Computed values

When TlGeTe3 [P21/m] is calculated with PBEsol, the formation energy per atom is 0.00 eV/atom. When trigonal intermetallic Cs₃Rb₃Bi₂ [P3m1] (+0.8% (0001) biaxial strain) is calculated with vdW-DF2, the computed E_g is 0.00 eV.